DFT results

| Compound | Space group | System | Theory | Remark | Result |
|---|---|---|---|---|---|
| ZB GaN containing 29.2% scandium (cation basis) | - | no applied stress, one SQS realization with cell contents Ga34Sc14N48 | r²SCAN | not checked against measurements | energy relative to the wurtzite phase 56.1 meV per formula unit |
| CH3C(CH2)(CH3)N on Si-terminated h-MoSi2(10-11) | - | - | rev-vdW-DF2 | this method missed its lab check | formation energy (against CH4(g), NH3(g) and H2(g)) 2.35 eV |
| clean (100)-oriented TiN surface | - | reaction Si(nPr)(OMe)3 → C6H15O3Si* + H* (by C-H scission, with the H going to the surface's N; Si(nPr)(OMe)3 = trimethoxy(propyl)silane), 1.16 nm² surface unit cell | r²SCAN+rVV10 | crowded by its periodic images | H-N distance at the transition state (a bond that the reaction forms) 1.24 Å; C-H distance at the transition state (a bond that the reaction breaks) 1.61 Å; lower bound on the transition state's imaginary frequency 1149 cm-1 |
| amorphous Si3N4 with 4.3 NH2 and 4.3 NH per nm² | - | reaction N-H* + Ru(tmm)(CO)3 → N-Ru(CO)3(tmm·H)* (Ru(tmm)(CO)3 = tricarbonyl(trimethylenemethane)ruthenium) at a full inhibitor layer of trichloro(propyl)silane (bound by Si(nPr)Cl3 + H* → SiC3H7Cl2* + HCl; 2.6 per nm²), less one molecule per cell,, 1.16 nm² cell | rev-vdW-DF2//r²SCAN+rVV10 | not checked against measurements; from a constrained structure, not a true saddle; its edge-sharing tetrahedra may be unusually reactive; one patch of a glass that a learned potential made; the slab has a lower form; the true top may be higher | transition-state energy (relative to the separated reactants) 1.25 eV; activation barrier (from the adsorbed state) 1.69 eV; shift of the transition-state energy by the inhibitor (inhibited less uninhibited surface, each at its best site) 0.86 eV |
| the aqueous equilibrium [Si(OH)4] + C6H6O2 ⇌ [Si(C6H5O2)(OH)3] + H2O | - | ligand, in any protonation state: catecholate | ωB97M-V/SMD//B3LYP-D4 with 12 explicit outer waters plus a DLPNO-CCSD(T) correction found without them | not checked against measurements, and ωB97M-V/SMD's mean absolute error on binding constants is 1.8 log units | log10 of the equilibrium constant at 25 °C -3.4 |
| a-InGaZnO4 at a low density of 5.24 g/cm³ | - | O atom (bonded to 2 In and 1 Ga; to 2 In and 2 Ga without the defect; 3.84 Å from the defect) at interstitial H (charge -1; as H on metal; nearest metals Zn at 1.6 Å, Zn at 1.7 Å, Ga at 3.0 Å, In at 3.1 Å and Zn at 3.1 Å) | HSE06 on r²SCAN geometries | such values missed their lab check; a learned potential made the glass; usually not the lowest form at this charge; includes a lasting rearrangement of the glass | quadrupole coupling C_Q of ¹⁷O -2.72 MHz |
| wurtzite GaN with Y on 16.7% of the cation sites | - | stress-free, one quasi-random Ga40Y8N48 cell | PBEsol | not checked against measurements | static permittivity perpendicular to c (at fixed strain) 11.22; static permittivity along c (at fixed strain) 13.28 |
| OH-terminated α-quartz SiO2(0001) with 9.7 geminal OH groups per nm² | - | ordered monolayer of the silanetriol C2H8O3Si (O-H* + R-Si(OH)3 → O-Si(OH)2R* + H2O, R = ethyl), coverage 3.25 molecules nm⁻², 2 per surface cell | optB88-vdW on rev-vdW-DF2 geometries | this kind of calculation missed its lab check; such changes were mostly too negative; the silanes aren't cross-linked | change in work function on coating (the step in the vacuum level, with no band bending) -0.92 eV |
| TiO2 (α-PbO2 prototype, 8 f.u.) with 2 Al-for-Ti and 1 Mo-for-Ti substitutions | - | minimum-energy configuration among those examined, symmetry C2, at zero applied stress | r²SCAN+rVV10 | not checked against measurements; the α-PbO2-type cell's phonons weren't tested | shortest lattice constant 4.507 Å; middle lattice constant 4.838 Å; longest lattice constant 5.468 Å; volume per formula unit 29.81 Å³; largest displacement from an ideal site 0.25 Å |
| gas-phase dissociative electron attachment e⁻ + InMe3(NCMe) → InMe2(NCMe)⁻ (as loosely held pieces) + CH3 | - | NCMe: acetonitrile | PBE0-D3(BJ)//ωB97X-D3(BJ) | not checked against measurements | thermochemical threshold energy at 0 K 1.44 eV |
| CsCl-type ScCd | - | geometry optimized at the r²SCAN level | PBEsol | - | product ρλ of resistivity and mean free path (constant mean free path) 11.5 ×10⁻¹⁶ Ω m² |
| an isolated pair of neutral Zn and Cs atoms | - | lowest electronic state found, relative to the separate atoms | scalar-relativistic PBE0 | not checked against measurements | interaction energy (0.7 Å apart) 773.3 eV; interaction energy (0.8 Å apart) 467.5 eV; interaction energy (0.9 Å apart) 284.9 eV; interaction energy (1 Å apart) 178.3 eV; interaction energy (1.1 Å apart) 115.4 eV; interaction energy (1.2 Å apart) 77.08 eV |
| reaction CoF4(g) + e⁻ → CoF3⁺(g) + F(g) + 2e⁻ | - | - | r²SCAN-D4//ωB97X-D3(BJ) | not checked against measurements; a ground state's spin is unsure | thermochemical threshold energy at 0 K 14.95 eV |
| clean (110) surface of tungsten | - | (cyclopentadienyl)tris(dimethylamido)hafnium adsorbed on a full inhibitor layer of octylphosphonic acid (bound by OctPO3H2 → PC8H18O3* + ½ H2; 5.4 per nm²), less one molecule per cell,, 1.48 nm² surface unit cell | r²SCAN+rVV10 | not checked against measurements; the reference layer relaxed to a lower form | molecular adsorption energy (negative if bound) -0.68 eV |
| formation of ZrFCl(OH)2 and Zr(OH)4 from HCl and Zr(OH)3(OZrF(OH)2) in an aqueous medium | - | pure water as a continuum only, non-dissociated solutes at 1 mol/L | ωB97M-V/C-PCM//B3LYP-D4 | checked against only a few measurements | Gibbs energy of reaction at 25 °C -31.7 kJ/mol |
| TiAl3-type NbGa3 | - | geometry optimized at the r²SCAN level | LAK + Boltzmann transport with a constant mean free path | not checked against measurements | transverse orbital magnetoresistance Δρ/ρ (averaged over three axes, with field times mean free path at 100 T nm) 3.5 %; transverse orbital magnetoresistance Δρ/ρ (averaged over three axes, with field times mean free path at 1000 T nm) 84 %; longitudinal orbital magnetoresistance Δρ/ρ (averaged over three axes, with field times mean free path at 100 T nm) 0.83 %; longitudinal orbital magnetoresistance Δρ/ρ (averaged over three axes, with field times mean free path at 1000 T nm) 7.4 % |
| S–Ga pair (neutral atoms, isolated) | - | pair energy minus the sum of the isolated-atom energies, lowest state found | scalar-relativistic PBE0 | not checked against measurements | interaction energy (0.2 Å apart) 9365.7 eV; interaction energy (0.25 Å apart) 5835.1 eV; interaction energy (0.3 Å apart) 3771.9 eV; interaction energy (0.35 Å apart) 2537.6 eV; interaction energy (0.4 Å apart) 1780.5 eV; interaction energy (0.45 Å apart) 1298.1 eV |
| reaction AlCpI* → AlI* + (Cp)* on Al-terminated Al3Ti(110) | - | - | harmonic transition-state theory on r²SCAN+rVV10//rev-vdW-DF2 | the same calculation in rev-vdW-DF2 missed its lab check on barriers | log10 of the forward rate constant in s⁻¹ (200 °C) 6.6; log10 of the forward rate constant in s⁻¹ (300 °C) 7.7; log10 of the forward rate constant in s⁻¹ (400 °C) 8.5; log10 of the backward rate constant in s⁻¹ (300 °C, per site at unit coverages) 10.7 |
| cubic Y2O3 | Ia-3 | substitutional cadmium impurity at the yttrium site, 8a site, 6-fold coordinated by O, average neighbour distance 2.28 Å, at the chemical potentials giving the lowest formation energy, μ_Cd = -1.42 eV and μ_Y = -8.04 eV referenced to the elements | r²SCAN with HSE06 band edges | not checked against measurements | formation energy with Fermi level at valence band top (charge -1) 3.01 eV; formation energy with Fermi level at valence band top (charge -2) 8.69 eV; formation energy with Fermi level at valence band top (charge -3) 13.78 eV; formation energy with Fermi level in mid gap 0.18 eV |
| N at the Rh Σ11 (113) symmetric tilt GB with [1-10] tilt axis (fcc) | - | ground-state interstitial site, Γ = 1/0.84 atoms/nm² | r²SCAN | this method missed its lab check | segregation energy from an interstitial site in bulk Rh (negative if bound) -0.52 eV |
| amorphous HfO2 with 6.7 OH/nm² | - | BCl3 adsorbed, 1.19 nm² surface unit cell | r²SCAN+rVV10 | includes a surface proton's move; one patch of a glass that a learned potential made | change in the cell's dipole moment on adsorption (positive if its positive end points outward) -0.44 e Å; zero-point correction to the adsorption energy 0.03 eV; harmonic entropy of adsorption (250 °C, 1 bar) -177 J/(mol K) |
| diamond cubic Si | - | interstitial rhenium, charge -1, spin 1, about Td symmetry, nucleus: Re with 10 Si at 2.46 to 2.71 Å, part of the defect and with the most spin | PBEsol on HSE06 geometries | transition-metal guests' couplings missed their lab check; sensitive to the k-mesh; the orbital term is left out, and may be large | axial ¹⁸⁷Re hyperfine coupling b (A∥ = a + 2b) 0.00 MHz |
| cyclo[C(CH2CH3)(SiCl3)CHCHCHCH] adsorbed on Ni/Si-terminated NiSi(111) | - | - | rev-vdW-DF2 | this method missed its lab check on binding energies | harmonic free energy of adsorption at 10 Pa (200 °C) -0.21 eV; harmonic free energy of adsorption at 10 Pa (300 °C) 0.12 eV; harmonic free energy of adsorption at 10 Pa (400 °C) 0.45 eV |
| single Ti atom adsorbed on the S side of free-standing 2H Janus WSSe monolayer | - | - | HSE06 | not checked against measurements | formation energy when neutral (from hcp Ti) 2.10 eV |
| reaction Ru(tmm)(CO)3* → Ru(CO)3* + tmm* on Ru(0001) precovered with 5.0 O per nm² | - | 1.59 nm² cell, tmm: trimethylenemethane | r²SCAN+rVV10//rev-vdW-DF2 | the same calculation in rev-vdW-DF2 missed its lab check on clean surfaces' barriers; DFT didn't follow the whole path; the clean surface's value is doubtful; it binds differently on the clean surface | energy of the transition state less that on the clean surface, both relative to the gas 1.09 eV |
| isolated slab with 5 metal-atom layers built from bulk antipolar Pbca ZrO2 in the (211) orientation | - | Miller indices referred to a 10.1 × 5.3 × 5.1 Å cell, under +3% biaxial strain, clean surfaces | PBEsol on r²SCAN+rVV10 geometries | not checked against measurements | surface energy (mean of both faces, relative to the equally strained crystal) 1.20 J/m2; energy relative to the bulk monoclinic (P21/c) phase without strain 476.7 meV per cation; energy of the equally strained crystal that it was cut from relative to the bulk monoclinic (P21/c) phase without strain 115.9 meV per cation; magnitude of the difference between its faces' vacuum levels 0.00 eV |
| BCl3(ads) on a-Al2O3, OH site density 7.2 /nm² | - | molecular adsorbate, areal density 0.90 nm⁻² | rev-vdW-DF2//r²SCAN+rVV10 | not checked against measurements; one small patch, and a learned potential made the glass; the surface is metastable, as it has a lower form; a bond of the surface opens | adsorption energy (negative if bound) -1.59 eV |
| *CH3C(CH)CH3 → *CH3C(C)CH3 + *H over Mo(110) | - | - | optB88-vdW//rev-vdW-DF2 | not checked against measurements | reaction energy (each species adsorbed separately) -0.46 eV |
| gas-phase reaction TiCl3(OtBu) → TiCl3 + OtBu | - | - | ωB97M-V//PBE0-D3(BJ) | not checked against measurements; unsure, as CCSD(T) disagrees | bond dissociation enthalpy at 298 K 386.7 kJ/mol; Gibbs energy of reaction at 298 K and 1 bar 336 kJ/mol; Gibbs energy of reaction at 500 K and 1 bar 299 kJ/mol; Gibbs energy of reaction at 700 K and 1 bar 262 kJ/mol |
| bare (111)-oriented Cu2O surface | - | ordered monolayer of the carboxylic acid C13H10O2 (R-COOH → RCOO* + H*, R = biphenyl-4-yl, H* on a surface anion), coverage 3.23 molecules nm⁻², 1 per surface cell | rev-vdW-DF2 | this kind of calculation missed its lab check; such changes were mostly too negative; a non-stoichiometric surface may be more stable; protons moved, so the layer isn't quite the equation's product; includes a rearrangement of the surface | change in work function on coating (the step in the vacuum level, with no band bending) -1.56 eV |
| gaseous Se(iPr) | - | name: isopropylselenium | ωB97X-D3(BJ) | - | Se-C distance (center to ligand) 1.950 Å |
| reaction CH3C* → CH3* + C* on Sc/Si-terminated ScSi(010) (axes c < a < b) | - | - | harmonic transition-state theory on rev-vdW-DF2 | this method missed its lab check on barriers | log10 of the forward rate constant in s⁻¹ (200 °C) -1.6; log10 of the forward rate constant in s⁻¹ (300 °C) 1.0; log10 of the forward rate constant in s⁻¹ (400 °C) 2.9 |